Computed values

monoclinic Fe5 Rh1 (space group C2/m) was studied in r²SCAN, where its cell parameter a equals 9.223 Å, its cell length b equals 2.902 Å, its c-axis length equals 5.809 Å, its volumetric mass density equals 8.608 g/cm^3, its average nearest-neighbor distance equals 2.497 Å and its interaxial angle β in the conventional cell equals 108.5 deg.
A neutral O vacancy (site 3 of 4) in MgZn7O8 (space group C2) (32-atom cell, from the pure elements) was studied in PBEsol, where its formation energy equals 4.2 eV.